Computed values

Calculations on (cyclopentadienyl)tris(dimethylamido)hafnium adsorbed on a full inhibitor layer of (dimethylamino)trimethylsilane (bound by SiMe3(NMe2) + H* → SiC3H9* + C2H7N; 2.8 per nm²), less one molecule per cell, on amorphous SiO2 with 4.1 OH per nm² (1.45 nm² cell, gas at 10 Pa) with transition-state theory on ωB97M-V//r2SCAN+rVV10 (remark: not checked against measurements; one patch of a glass that a learned potential made; the slab has a lower form; with estimated vibrations) yield a log10 of the equilibrium fractional coverage by the intact molecule, ignoring reactions (250 °C) of -7.9.

Calculations on bis(tert-butylimido)bis(dimethylamido)molybdenum adsorbed on a full inhibitor layer of ethanol (bound by EtOH → C2H5O* + ½ H2; 6.7 per nm²) on clean W(110) (1.48 nm² slab cell, gas phase at 10 Pa) with transition-state theory on r2SCAN+rVV10 (remark: not checked against measurements; with estimated vibrations) yield a log10 of the equilibrium fractional coverage by the intact molecule, ignoring reactions (250 °C) of -8.9.